Simulation summary

| formula | system | method | remark | ⁶⁷Zn isotropic hyperfine parameter A<sub>iso</sub> [MHz] | ⁶⁷Zn hyperfine principal value (smallest in magnitude) [MHz] | principal ⁶⁷Zn hyperfine coupling constant of intermediate magnitude [MHz] | zinc-67 principal hyperfine parameter A of largest magnitude [MHz] |
|---|---|---|---|---|---|---|---|
| amorphous oxide of Ga and Zn in the atomic ratio 1:5 | Zn atom (neighbours O at 1.96, 2.01 and 2.06 Å; nearest metal Zn at 2.77 Å; 3.25 Å from the defect) with the most spin in its sphere at an O vacancy holding one H (charge 0; as H on metal; the missing O was bonded to 4 Zn; nearest metals Zn at 1.8 Å, Zn at 1.8 Å, Zn at 2.2 Å, Zn at 2.7 Å and Zn at 3.3 Å) | HSE06 on r2SCAN geometries | not checked against measurements; a learned potential made the glass; it may ionize in a larger cell; the isotropic part lacks core polarization; this form is never the stable one in HSE06 | 409 | 397 | 399 | 431 |
| reduced-density amorphous InGaZnO<sub>4</sub> (ρ = 5.24 g cm⁻³) | Zn atom (neighbours O at 1.93, 1.94 and 2.06 Å; nearest metal Zn at 2.86 Å; 1.97 Å from the defect) at an O vacancy (charge +1; the missing O was bonded to 1 Ga and 2 Zn; nearest metals Ga at 1.8 Å, Zn at 2.0 Å, Zn at 2.2 Å, Zn at 3.0 Å and Ga at 3.6 Å) | DFT-r2SCAN | not checked against measurements; a learned potential made the glass; the isotropic part lacks core polarization; this form is never the stable one in HSE06 | 132 | 125 | 128 | 144 |